compound, space group, system, theory, remark, result, experimental value
Sc3Cu3SiGe2, P31m, "Au substituting for Cu, 1 in 9", vdW-DF-C09, -, electronic density of states near the Fermi level (within about 0.4 eV) 0.246 states/eV per atom, -
Ge3Si2, C2/c, -, LDA, -, calculated maximum gap around the Fermi energy 0.367 eV; calculated energy of the lowest unoccupied state relative to the highest occupied state 0.367 eV, "Si0.4Ge0.6 (alloy, amorphous): optical gap 1.53 eV (film, hydrogenated (about 10 at.% H), E04 gap (absorption 10^4 cm-1), photothermal deflection spectroscopy)"
rock-salt InSe, Fm-3m, "(001) surface, 14.5 Å film", vdW-DF-cx, -, electronic density of states near the Fermi level (within about 0.2 eV) 0.452 states/eV per atom, -
In4B4P2Sb3As3, Fmm2, -, MS2, -, electronic density of states near the Fermi level (within about 0.4 eV) 0.067 states/eV per atom, -
MgSnP, P4/nmm, "(100)-oriented surface, 8.8 Å thick", LDA, doubtful, work function Φ 3.84 eV, -
MoFe4Pt, F-43m, "Mn substituting for Mo, 1 in 4", AM05, doubtful: it includes the strain energy of another functional's geometry, ΔE_sub 1.60 eV, -
InGa2AlP4, P3m1, "(11-20)-oriented surface, 7.8 Å thick", HSE06, -, specific surface energy 0.68 J/m^2, -
Sr3AlGaAs4, Cm, -, PET-OMat-S (machine-learned potential), -, heat of formation -0.86 eV/atom, -
Fe4Co5, I4/mmm, -, PBEsol, -, electronic density of states near the Fermi level (within about 0.2 eV) 0.872 states/eV per atom; spin polarization around the Fermi energy -65.98 %; Hill-averaged shear modulus GH 103.2 GPa; modulus of elasticity (Hill average) 268.0 GPa; C11 300.4 GPa; C12 183.1 GPa, -
Ga4AlAs5, Cm, "(010)-oriented surface, 8.1 Å thick", r2SCAN, -, calculated direct band gap 1.550 eV, "Al0.2Ga0.8As (alloy, F-43m): band gap 1.76 eV (film, low temperature, -400 mV bias, photocurrent onset)"
rock-salt KBr, -, "(001)-oriented surface, 13.1 Å thick", PBEsol, -, specific surface energy 0.12 J/m^2, -
CoNi5, P4/mmm, "(110)-oriented surface, 3.5 Å thick", HSE06, "doubtful: the run may have ended in a false, metastable or unconverged electronic or spin state", electronic density of states near the Fermi level (within about 0.2 eV) 0.227 states/eV per atom; spin polarization around the Fermi energy 0.57 %; maximum local spin moment 2.276 μ_B, -